DFT results

r2SCAN meta-GGA gives the Zr₂Co₃Sn₂(011̄2) surface (#160) (terminated by Co over 2 Sn) a work function of 4.04 eV.

r2SCAN meta-GGA gives the Sr₄AgZn₃(010) surface (#25) (terminated by Sr₂AgZn over Sr₂Zn₂) a work function of 2.69 eV.

r2SCAN meta-GGA gives the Fe₃B₄(011) surface (#71) (terminated by half a layer of Fe over B) a work function of 4.85 eV.

r2SCAN meta-GGA predicts that the Cr₂Te₃(101̄1) surface (#163) (terminated by Te over Cr) has a work function of 5.15 eV.

r2SCAN meta-GGA predicts that the (100) surface of LuNi4Cd (F-43m) (ending in Cd over 2 Ni) has a work function of 4.29 eV.

r2SCAN meta-GGA predicts that the ZrCuGa(101̄2) surface (#194) (terminated by CuGa over 2 Zr) has a work function of 3.92 eV.

r2SCAN meta-GGA predicts that the (001) surface of NiSi2 (Cmce) (ending in half a plane of Si over Si) has a work function of 4.83 eV. In experiments on NiSi2 (Fm-3m), the work function is 5.03 eV.

r2SCAN meta-GGA predicts that the La₃Ni₂Ge₄(100) surface (#12) (terminated by Ge over Ni) has a work function of 4.27 eV.

r2SCAN meta-GGA predicts that the V₂PdPt₃(001) surface (#25) (terminated by Pt over V, Pt and Pt) has a work function of 5.10 eV.

r2SCAN meta-GGA predicts that the (010) surface of MgNi2O3(O2) (Cmcm) (ending in MgO2 over O) has a work function of 4.76 eV.

r2SCAN meta-GGA predicts that the (001) surface of TbAu2Si2 (I4/mmm) (ending in half a plane of Au over Si) has a work function of 4.36 eV.

r2SCAN meta-GGA predicts that the Sc₅Ir₄Si₁₀(210) surface (#127) (terminated by half a layer of Si over Ir (out of ScIr₂), Si, ScSi, ScSi, half a layer of Si and Si) has a work function of 4.73 eV.